Computed values

Within r2SCAN+rVV10, SrGa2Se4 [Cccm] is found to have a m_e* along a of 0.32 m₀, an electron effective mass along c of 0.38 m₀ and an electron effective mass along b of 0.42 m₀.

Within DFT-r2SCAN, monoclinic S12Si3Tb4 [P21/c] is found to have an electron effective mass along b of 1.9 m₀, a m_n* at 4° to the bc-plane normal of 3.1 m₀ and a m_e* at 4° from c of 4.4 m₀.

NaBaBS3 [C2/m] was studied in DFT-r2SCAN, where its m_e* at 4° from c equals 0.90 m₀, its electron effective mass along b equals 1.1 m₀ and its m_n* at 4° to the bc-plane normal equals 2.9 m₀.

monoclinic PSbSnSr2 [P21/m] was studied in r2SCAN+rVV10, where its electron effective mass along b equals 0.10 m₀, its m_e* at 2° from c equals 0.30 m₀ and its m_n* at 2° to the bc-plane normal equals 0.87 m₀.